At the r2SCAN+rVV10 level, the (111) surface plane of NbZnAl2 (P4/mmm) shows a surface energy σ of 1.47 J/m^2.
At the r²SCAN level, PrNi3Ge2 (P6/mmm) shows a ΔE_f of -0.48 eV/atom.
According to HSE, CsSmSe2 (R-3m) (remark: 4f levels left out) has a calculated smallest direct band-gap energy E_g,dir of 3.21 eV and a calculated energy gap including spin-orbit interaction of 2.39 eV.
In the lab, GeSe (Pnma) shows a formation enthalpy of -50.3 kJ/mol (298.15 K). At the rev-vdW-DF2 level, orthorhombic GeSe shows a ΔE_f of -0.25 eV/atom.
According to r²SCAN, Co5Ru11 (P4/mmm) has a ρ of 10.85 g/cm³, an E_compound − E_competing phases of 344 meV/atom, an E_coh of 5.46 eV/atom and a DOS at the Fermi level of 0.92 per eV per atom.
At the DD-r2SCANH level, Ti(CO3)2 (Pa-3) shows a calculated E_g of 4.94 eV.
At the r²SCAN level, a neutral missing silicon atom in Bi4Si3O12 (I-43d) (μ_Si at the Si-rich limit) shows an E_f of 12.55 eV.
At the r²SCAN level, TiAl3-type Pd3In (I4/mmm) shows a cell volume per atom of 16.0 Å³/atom.
At the r²SCAN level, Mg4Au3In (R-3m) shows a magnetic moment per atom of 0.00 μ_B/atom.
At the the study of a defect (r2SCAN+rVV10, against HSE06's band edges) level, a carbon atom occupying a nitrogen lattice site in orthorhombic ZnGeN2 (Pna21) shows a defect formation energy at mid-gap under the most favorable growth conditions of 2.44 eV.
At the r²SCAN level, Mg2HfO4 (C2/m) shows a cell volume per atom of 12.8 Å³/atom.
At the r²SCAN level, DyRhCu (Imma) shows a bulk elastic modulus of 134 GPa.
According to r²SCAN, the (321) surface plane of SrMg16Al12 (I-43m) has a surface energy σ of 0.82 J/m^2.
According to r2SCAN+rVV10, the (110) surface plane of tetragonal LaC2 has a surface energy σ of 0.83 J/m^2.
At the r²SCAN level, Mg2Fe2Ge2N (C2/m) (no spin) shows a ΔE_f of -0.07 eV/atom.
At the r²SCAN level, In2Ti5N3 (R-3m) shows a shear modulus of 108 GPa and an E-modulus of 266 GPa.
At the DD-RSH-CAM with spin-orbit coupling level, Sr3Al3N5 (P-1) shows a calculated smallest vertical gap relative to the band gap E_g, both from DD-RSH-CAM of 0.20 eV.
According to r²SCAN, the (101) surface plane of Hf5Hg3 (I4/mcm) has a workfunction of 3.99 eV.
According to r2SCAN+D4, the (10-1) surface plane of Pr3P2 (C2/m) has a workfunction of 3.04 eV.
At the r²SCAN level, a neutral missing selenium atom in CsMo3Se3 (P63/m) shows a ΔM_tot per vacancy of 0.00 Bohr magnetons.
According to the study of adsorption in HSE06 (starting from r2SCAN's structures), the (31-2) surface plane of ScZr4N4 (C2/m) has an E_ads(H) from HSE06 of -0.73 eV.
According to r2SCAN+rVV10, HgCd2TeSe2 (Cmc21) has a ΔE_f of -0.50 eV/atom.
In experiments on HfSiO4 (amorphous), the band gap is 6.0 eV. According to HSE, scheelite-type HfSiO4 (I41/a) has a calculated E_g of 6.76 eV.
According to r²SCAN, Mg15NbSi16O48 (Cm) (remark: the magnetic order is undecided) has a magnetic moment per atom of 0.01 μ_B/atom.
According to HSE, AgAsF6 (R-3) has a calculated E_g of 4.43 eV.
At the r²SCAN level, the (114) surface plane of NbPd2Pt (I4/mmm) shows a workfunction of 4.63 eV.
According to r²SCAN, stillwellite-type BaBPO5 has a bulk elastic modulus of 89 GPa.
According to r²SCAN, Li3BiBr6 (C2) has a ρ of 4.32 g/cm³, an E_compound − E_competing phases of 10 meV/atom and an E_coh of 2.87 eV/atom.
At the r2SCAN+rVV10 level, the (230) surface plane of ZnIn2GeN4 (Pc) (remark: may be polar) shows a surface energy σ of 1.79 J/m^2.
According to r2SCAN+U, the (110) surface plane of Fe3O4 (Imma) has an anion-site hydrogen adsorption energy ΔE_ads of -1.09 eV.
According to r²SCAN, the (101) surface of Bi4Ta2O11 (P-1) has a surface energy σ of 0.52 J/m^2.
According to r2SCAN+rVV10, Th2ReAl3 (P63/mmc) has a calculated E_g of 0.00 eV.